Compound & Space group & Theory & Remark & Mixing energy relative to HfO$_{2}$ and TiO$_{2}$ in the P42/nmc structure [meV per atom] \\
\hline
HfTiO$_{4}$ & #88 & hybrid DFT (HSE06) & doubtful: it includes the strain energy of another functional's geometry & -69.58 \\